Calculated properties

According to r2SCAN, spinel magnesium scandium selenide has a shear modulus of 24 GPa and a Young's modulus E of 63 GPa.

According to r2SCAN, cubic Pt$_3$Bi$_2$Se$_2$ in I2$_1$3, #199 has a shear modulus of 15 GPa and a Young's modulus E of 41 GPa.

At the r2SCAN level, triclinic Mn$_4$Al$_{11}$ shows a shear modulus of 79 GPa and a Young's modulus E of 185 GPa.

According to r2SCAN, orthorhombic GdNi$_2$Ga in Pna2$_1$, #33 has a shear modulus of 41 GPa and a Young's modulus E of 111 GPa.

At the r²SCAN+U level, Cu2CoO4 in Fd-3m shows a shear modulus of 65 GPa and a Young's modulus E of 175 GPa.

At the r²SCAN+rVV10 level, rhombohedral Cs$_4$SrBr$_6$ in R$\bar{3}$c, #167 shows a shear modulus of 8 GPa and a Young's modulus E of 20 GPa.

At the r2SCAN level, tetragonal LaMg$_4$Cu$_2$ in P4$_2$/mnm, #136 shows a shear modulus of 24 GPa and a Young's modulus E of 63 GPa.

According to r2SCAN, M'-lutetium tantalate has a shear modulus of 70 GPa and a Young's modulus E of 179 GPa.

According to r2SCAN, Sr4Ag3In in Pmm2 has a shear modulus of 12 GPa and a Young's modulus E of 33 GPa.

At the r2SCAN level, Fe4Ir in I4/m shows a shear modulus of 87 GPa and a Young's modulus E of 229 GPa.

At the r²SCAN+D4 level, orthorhombic molybdenum sulfide selenide in Pnma, #62 shows a shear modulus of 34 GPa and a Young's modulus E of 83 GPa.

At the r2SCAN level, ScTaGe in P4/nmm shows a shear modulus of 53 GPa and a Young's modulus E of 139 GPa.

At the r2SCAN level, orthorhombic TmNiSi$_2$ in Cmcm, #63 shows a shear modulus of 72 GPa and a Young's modulus E of 184 GPa.

At the PBEsol level, tetragonal Zr$_4$NbC$_4$ in I4/m, #87 shows a shear modulus of 133 GPa and a Young's modulus E of 328 GPa.

According to r2SCAN, L11 PtAg has a shear modulus of 59 GPa and a Young's modulus E of 159 GPa.

At the PBEsol level, tetragonal CaRu$_2$Al$_2$B in P4/mmm, #123 shows a shear modulus of 83 GPa and a Young's modulus E of 205 GPa.